Computed values

Calculations on a slab model of the monoclinic Hf₀.₅Zr₀.₅O₂ (001) surface (P21/c, free-standing, 6 cation layers) (2×1 lateral cell, Hf and Zr alternating plane by plane, bare surfaces, 2 Sm on Hf sites and 1 O vacancy per 53 Å² cell, dopants at the outermost cation layer, face with the lower vacuum level before doping) with r²SCAN on r²SCAN+rVV10 geometries (remark: the same calculation in r2SCAN+rVV10 missed its lab check; includes a rearrangement of a face with the dopants in the middle) yield a ΔE_seg from the slab center, negative if favorable of -0.795 eV per Sm.